Computed values

At the DFT-r2SCAN level, CaScPd2Al4 in Amm2, #38 shows an electrons per atom (filled shells, Sc 3d) of 1.7, a band centre from the Fermi level (filled shells, Sc 3d) of -1.86 eV, an electrons per atom (filled shells, Pd 4d) of 9.3, a band centre from the Fermi level (filled shells, Pd 4d) of -4.01 eV, an electrons per atom (filled shells, Al 3p) of 2.4 and a band centre from the Fermi level (filled shells, Al 3p) of -2.83 eV. According to DFT-r2SCAN, Nb3V3Pt2 in Pmm2, #25 has a net spin moment (with spin-orbit coupling) of 0.49 μB per formula unit. According to DFT-r2SCAN, Th8HfS17 in C2/m, #12 has a states at the Fermi level per eV per atom of its element (Th 6d) of 0.34, a states at the Fermi level per eV per atom of its element (Th 5f) of 0.25, a states at the Fermi level per eV per atom of its element (Hf 5d) of 1.25 and a states at the Fermi level per eV per atom of its element (S 3p) of 0.020. According to r²SCAN+U, FeSiF6 in P-1 has an elastic constant (C45) of -5.2 GPa, an elastic constant (C46) of -13.2 GPa and an elastic constant (C56) of -3.7 GPa. According to r²SCAN shifted to the HSE06 gap, K3GdNb2O8 in P-3m1, #164 has an onset of direct absorption at 1 per μm of 5.95 eV, a calculated onset above band gap of 0.10 eV, an onset of direct absorption at 10 per μm of 6.31 eV, a direct absorption at 589 nm of 0.00 per μm and an efficiency of an ideal solar cell 0.5 μm thick by direct absorption of 0.0 %. At the r²SCAN+rVV10 level, PbSn2Cl6 in P21/c, #14 shows a volume of 27.1 Å³/atom. According to DFT-r2SCAN, Li2Ca2P6O18·8H2O in P-1 has an electron density of states mass of 0.55 m_e, an effective density of conduction states at 300 K of 1e+19 per cm³, a distance to the next conduction band of 1.42 eV, a hole mass of 33 m_e, a hole density of states mass of 12 m_e and an effective density of valence states at 300 K of 1.1e+21 per cm³. According to DFT-r2SCAN, V2CrCo in P4/mmm (remark: metallic, and in good metals electrons carry most of the heat) has a bulk over shear modulus of 1.80, a longitudinal sound speed of 6.43 km/s, a transverse sound speed of 3.63 km/s, a mean sound speed of 4.04 km/s, a Debye temperature of 523 K and a minimum lattice thermal conductivity of 1.4 W/(m K). At the r²SCAN+rVV10 level, La2Ni2Te in P-6m2, #187 shows a states at the Fermi level of 0.96 per eV per atom. At the r²SCAN+rVV10 shifted to the HSE06 gap level, C10H10AuClN2S2 in C2/c, #15 shows an onset of direct absorption at 1 per μm of 3.21 eV, a calculated onset above band gap of 0.12 eV, an onset of direct absorption at 10 per μm of 3.23 eV, a direct absorption at 589 nm of 0.00 per μm and an efficiency of an ideal solar cell 0.5 μm thick by direct absorption of 2.6 %. According to DFT-r2SCAN, TaRhZn2 in P4mm, #99 has an elastic constant (C11) of 233 GPa, an elastic constant (C12) of 123 GPa, an elastic constant (C13) of 132 GPa, an elastic constant (C33) of 188 GPa, an elastic constant (C44) of 99.1 GPa and an elastic constant (C66) of 96.1 GPa. At the DFT-r2SCAN level, TiTaAl in Pnma, #62 (remark: metallic, and in good metals electrons carry most of the heat) shows a bulk over shear modulus of 2.05, a longitudinal sound speed of 5.39 km/s, a transverse sound speed of 2.93 km/s, a mean sound speed of 3.27 km/s, a Debye temperature of 380 K and a minimum lattice thermal conductivity of 0.95 W/(m K). According to DFT-r2SCAN, Pd6GaGe in I-42m, #121 has a states at the Fermi level of 0.42 per eV per atom. According to r²SCAN+rVV10 shifted to the HSE06 gap, NpHBr2 in P63/mmc has an onset of direct absorption at 1 per μm of 3.31 eV, a calculated onset above band gap of 0.04 eV, an onset of direct absorption at 10 per μm of 4.20 eV, a direct absorption at 589 nm of 0.00 per μm and an efficiency of an ideal solar cell 0.5 μm thick by direct absorption of 2.0 %. According to r²SCAN+rVV10, Rb3Hg2Br7 in Cmmm has a distance to the next valence band of 0.12 eV. According to r²SCAN+rVV10, Sr5Bi2As in Pnma, #62 has a mean Bader basin volume (Sr) of 23.0 Å³, a mean Bader basin volume (Bi) of 58.8 Å³ and a mean Bader basin volume (As) of 47.7 Å³. According to r²SCAN+rVV10, C13H18N8 in P-1, #2 has a mean Bader charge (C) of 0.59 e, a mean Bader charge (H) of 0.10 e and a mean Bader charge (N) of -1.19 e. At the DFT-r2SCAN level, Nb6WRh in I4/mmm, #139 shows a states at the Fermi level per eV per atom of its element (Nb 4d) of 0.55, a states at the Fermi level per eV per atom of its element (W 5d) of 0.55 and a states at the Fermi level per eV per atom of its element (Rh 4d) of 0.55. According to DFT-HSE06, CeMn(PO4)2 in P-3m1 has a sizes of the largest moments within atomic spheres (Mn) of 4.25 μB. At the r²SCAN+rVV10 level, C13H8O3S in C2/c, #15 shows an energy above hull of 260 meV/atom, a cohesive energy of 5.37 eV/atom and a density of 1.68 g/cm³. At the DFT-r2SCAN level, NiSnGe in F-43m, #216 shows a states at Fermi level with spin-orbit coupling of 0.35 per eV per atom. At the r²SCAN+U+rVV10 level, HgMoCl6 in P-1, #2 shows a distance to the next valence band of its spin of 0.21 eV. According to r²SCAN+rVV10, Li2BiSbTe4 in P2/m, #10 has an energy above hull of 16 meV/atom, a cohesive energy of 2.88 eV/atom, a density of 6.19 g/cm³ and a formation energy with spin-orbit coupling of -0.516 eV/atom. At the r²SCAN+rVV10 level, C22H20F4I2N4O2 in P-1 shows a formation energy of -0.25 eV/atom.